First-principles data

At the r2SCAN+rVV10 with HSE06 band edges + a hydrogenic model with r2SCAN's band mass level, the Na_i defect in 2H-tungsten(IV) sulfide (in the growth that favours it most, with chemical potentials relative to the elements of -1.22 eV for Na) (remark: a lower state may be missing; not checked against measurements) shows a formation energy (charge 0, Fermi level at VBM) of 1.72 eV. At the r2SCAN with HSE06 band edges + a hydrogenic model with r2SCAN's band mass level, interstitial Ta in α-Ga2O3 [R-3c] (in the growth that favours it most, with chemical potentials relative to the elements of -2.61 eV for Ta) (remark: a lower state may be missing; not checked against measurements) shows a formation energy (charge +2, Fermi level at VBM) of 0.10 eV, a formation energy (charge +1, Fermi level at VBM) of 4.67 eV and a formation energy (charge 0, Fermi level at VBM) of 9.29 eV. According to r2SCAN+rVV10 with HSE06 band edges, the Sb_Mo defect in 2H-molybdenum(IV) telluride [#194] (in the growth that favours it most, with chemical potentials relative to the elements of -0.33 eV for Sb and -0.92 eV for Mo) (remark: not checked against measurements) has a formation energy (charge +1, Fermi level at VBM) of 2.57 eV, a formation energy (charge 0, Fermi level at VBM) of 2.90 eV, a formation energy (charge -1, Fermi level at VBM) of 3.45 eV, a formation energy (charge -2, Fermi level at VBM) of 4.53 eV, a formation energy (charge -3, Fermi level at VBM) of 5.93 eV and an energy of defect formation with the Fermi level at the gap centre of 2.85 eV. According to r2SCAN with HSE06 band edges, the Zr_Al defect in corundum (aluminum(III) oxide) (in the growth that favours it most, with chemical potentials relative to the elements of -0.87 eV for Zr and -0.49 eV for Al) (remark: not checked against measurements) has a formation energy (charge +1, Fermi level at VBM) of -2.61 eV, a formation energy (charge 0, Fermi level at VBM) of 3.65 eV, a formation energy (charge -1, Fermi level at VBM) of 11.10 eV, a formation energy (charge -2, Fermi level at VBM) of 19.26 eV, a formation energy (charge -3, Fermi level at VBM) of 27.63 eV and an energy of defect formation with the Fermi level at the gap centre of 1.44 eV.